DFT results

compound, case, functional, remark, result
SiO2 on 4H-SiC(0001) and (000-1), added P atom (bonded to 3 Si at 2.17 to 2.19 Å; 0.3 Å into the 4H-SiC from the interface at the C face (000-1) of 4H-SiC) at a C dangling bond (backed by three Si) with P in place of the C (charge 0; 0.3 Å into the 4H-SiC from the interface at the C face (000-1) of 4H-SiC) in a stack, PBEsol ΔSCF on HSE06 geometries, atoms' shifts narrowly missed their lab check; one small model of the interface, "P 2p3/2 BE (vs. 4H-SiC VBM, calibrated to one measured line) 127.61 eV"
clean (111) surface of rhodium, "P atom (bonded to 3 Cl, and to Rh of the surface) of intact adsorbed PCl3, coverage 1.01 × 10¹⁴ cm⁻²", r²SCAN ΔSCF on r²SCAN+rVV10 geometries, "its lab check passed, but had no case like this; at best metastable, as a reacted form is lower", "EB(P 2p3/2) (EF = 0, calibrated to one experimental line) 131.99 eV"